DFT results

[DD-RSH-CAM] 2H-AlN, substitutional Ni on the Al site (Ni_Al) (remark: this method missed its lab check on levels): 300 K emission peak width (FWHM) for capture of a CBM electron by the 0 charge state = 0.67 eV
[DD-RSH-CAM] YAl3N4 [Cm], Ti on Al's site, an ordered alloy, on the 2a site with 4 N neighbours at a mean 1.95 Å (remark: this method missed its lab check on levels): FWHM at room temperature of the luminescence from hole capture by a centre of charge 0 = 0.67 eV
[HSE06] Ge-I, substitutional S (S_Ge) (remark: an unsure finite-size correction; this method missed its lab check on levels): FWHM at room temperature of the luminescence from hole capture by a centre of charge 0 = 0.18 eV
[HSE06] MgO [Fm-3m], C on Mg's site: 300 K emission peak width (FWHM) for capture of a CBM electron by the +2 charge state = 1.08 eV
[DD-RSH-CAM] ferroelectric LiNbO₃ [R3c], substitutional Zr on the Li site (Zr_Li): FWHM at room temperature of the luminescence from hole capture by a centre of charge +2 = 0.67 eV
[DD-RSH-CAM] 4H-SiC [P63mc], Rh on Si's site, on the 2b site with 4 C neighbours at a mean 1.89 Å: FWHM at room temperature of the luminescence from hole capture by a centre of charge 0 = 0.41 eV
[HSE06] monoclinic HfZrO₄ [P2₁], substitutional Cu on the Hf site (Cu_Hf), ordered alloy (remark: this method missed its lab check on levels): FWHM at room temperature of the luminescence from hole capture by a centre of charge -3 = 0.77 eV
[HSE06] trigonal YOF, substitutional S on the O site (S_O) (remark: a charge may not be stable; the carriers may be the host's own): FWHM at room temperature of the luminescence from hole capture by a centre of charge -1 = 0.66 eV
[HSE06] orthorhombic ZrO₂ [Pca2₁], substitutional Rh on the Zr site (Rh_Zr): FWHM at room temperature of the luminescence from hole capture by a centre of charge -2 = 0.74 eV
[DD-RSH-CAM] cubic CaF₂ [Fm3̄m], substitutional Sc on the Ca site (Sc_Ca) (remark: this method missed its lab check on levels): FWHM at room temperature of the luminescence from hole capture by a centre of charge 0 = 0.86 eV
[DD-RSH-CAM] hexagonal BN, substitutional Rh on the B site (Rh_B): FWHM at room temperature of the luminescence from hole capture by a centre of charge -1 = 0.64 eV
[HSE06] 3R-MoS₂, substitutional Sn on the S site (Sn_S), at the 3a Wyckoff position with 3 Mo nearest neighbours, average distance 2.40 Å: 300 K emission peak width (FWHM) for capture of a CBM electron by the 0 charge state = 0.20 eV
[DD-RSH-CAM] C-type Sc₂O₃, substitutional B on the Sc site (B_Sc), substitutional on Wyckoff letter d (multiplicity 24), surrounded by 6 oxygen atoms averaging 2.12 Å away (remark: a charge may not be stable): 300 K emission peak width (FWHM) for capture of a CBM electron by the +1 charge state = 0.75 eV
[HSE06] zinc-blende AlP [F4̄3m], substitutional Zr on the Al site (Zr_Al) (remark: this method missed its lab check on levels): FWHM at room temperature of the luminescence from hole capture by a centre of charge 0 = 0.23 eV
[HSE06] rutile TiO₂, Al interstitial (Alᵢ) (remark: a lower state may be missing; this method missed its lab check on levels): FWHM at room temperature of the luminescence from hole capture by a centre of charge +2 = 0.67 eV
[DD-RSH-CAM] monoclinic InAl₇N₈ [Cm], P interstitial (Pᵢ), ordered alloy (remark: a lower state may be missing; this method missed its lab check on levels): 300 K emission peak width (FWHM) for capture of a CBM electron by the +1 charge state = 0.62 eV
[HSE06] 2H-WSe₂, N interstitial (Nᵢ) (remark: a lower state may be missing; this method missed its lab check on levels): 300 K emission peak width (FWHM) for capture of a CBM electron by the 0 charge state = 0.17 eV
[DD-RSH-CAM] β-Si₃N₄, Mn interstitial (Mnᵢ) (remark: a lower state may be missing; this method missed its lab check on levels): FWHM at room temperature of the luminescence from hole capture by a centre of charge +1 = 0.59 eV
[HSE06] alpha-Ga₂O₃ [R3̄c], W interstitial (Wᵢ) (remark: a lower state may be missing; an unsure finite-size correction; this method missed its lab check on levels): 300 K emission peak width (FWHM) for capture of a CBM electron by the +6 charge state = 0.72 eV
[HSE06] alpha-Al₂O₃ [R3̄c], substitutional Fe on the Al site (Fe_Al) (remark: this method missed its lab check on levels): FWHM at room temperature of the luminescence from hole capture by a centre of charge -1 = 0.76 eV
[DD-RSH-CAM] α-quartz SiO₂, substitutional C on the Si site (C_Si): 300 K emission peak width (FWHM) for capture of a CBM electron by the +1 charge state = 1.17 eV
[HSE06] rutile SnO₂ [P4₂/mnm], substitutional Mo on the Sn site (Mo_Sn): 300 K emission peak width (FWHM) for capture of a CBM electron by the +2 charge state = 0.63 eV
[DD-RSH-CAM] rhombohedral ZnInGaO₄ [R3m], substitutional Pt on the Zn site (Pt_Zn): 300 K emission peak width (FWHM) for capture of a CBM electron by the +2 charge state = 0.71 eV
[HSE06] YAG (Y₃Al₅O₁₂) [Ia3̄d], substitutional N on the O site (N_O) (remark: not checked against measurements): 300 K emission peak width (FWHM) for capture of a CBM electron by the 0 charge state = 0.73 eV
[DD-RSH-CAM] 2H-MoSe₂ [P6₃/mmc], P interstitial (Pᵢ) (remark: a lower state may be missing; this method missed its lab check on levels): 300 K emission peak width (FWHM) for capture of a CBM electron by the 0 charge state = 0.16 eV
[HSE06] CuAu-ordered GaAlAs₂ [P4̄m2], Zn interstitial (Znᵢ), ordered alloy (remark: a lower state may be missing; a charge may not be stable; this method missed its lab check on levels): FWHM at room temperature of the luminescence from hole capture by a centre of charge +1 = 0.21 eV
[HSE06] B-Ta₂O₅, substitutional Mn on the Ta site (Mn_Ta) (remark: this method missed its lab check on levels): FWHM at room temperature of the luminescence from hole capture by a centre of charge -2 = 0.74 eV
[DD-RSH-CAM] cubic C [Fd3̄m], Li interstitial (Liᵢ) (remark: the carriers may be the host's own; a lower state may be missing; this method missed its lab check on levels): FWHM at room temperature of the luminescence from hole capture by a centre of charge 0 = 0.82 eV
[DD-RSH-CAM] wurtzite BeO [P6₃mc], substitutional vanadium on the Be site (remark: this method missed its lab check on levels): FWHM at room temperature of the luminescence from hole capture by a centre of charge 0 = 0.90 eV
[DD-RSH-CAM] tetragonal GeSi₃ [P4̄m2], substitutional Mn on the Ge site (Mn_Ge), ordered alloy (remark: this method missed its lab check on levels): FWHM at room temperature of the luminescence from hole capture by a centre of charge -1 = 0.17 eV
[DD-RSH-CAM] zircon (ZrSiO₄), K interstitial (Kᵢ) (remark: a lower state may be missing; the carriers may be the host's own; this method missed its lab check on levels): FWHM at room temperature of the luminescence from hole capture by a centre of charge 0 = 0.66 eV
[HSE06] cristobalite-like GeSe₂ [I4̄2d], substitutional In on the Ge site (In_Ge) (remark: a lower state may be missing; a charge may not be stable; not checked against measurements): 300 K emission peak width (FWHM) for capture of a CBM electron by the 0 charge state = 0.29 eV